Calculated properties

According to DFT-r2SCAN, Hg2La (P6/mmm, hexagonal) has a magnetic moment of 0.07 μB per atom.